First-principles data

| Compound | Symmetry | System | Functional | Atomic volume [Å^3/atom] |
|---|---|---|---|---|
| NiCo₃Si₈ | No. 65 | biaxially strained by -0.8% in the (001) plane | r²SCAN | 12.4 |